Computed values

Crystal  Space group  Case  Method  Remark  E_surf [J/m^2]
silver aluminum selenide (AgAlSe2)  R-3m  (10-10)-oriented surface, 4.3 Å film  PET-MAD-S 1.6 (machine-learned potential)  -  0.79
tetragonal YNbO4  I41/a  (101) surface, 9.3 Å film  SevenNet-l3i5 (machine-learned potential)  -  0.96
InGa2N2As  P3m1  (11-20) surface, 3.6 Å film  PBEsol  -  0.52
Sc-Rh-Cu compound Sc3Rh4Cu  R-3m  (10-10)-oriented surface, 6.4 Å film  SOGGA  doubtful: it includes the strain energy of another functional's geometry  2.21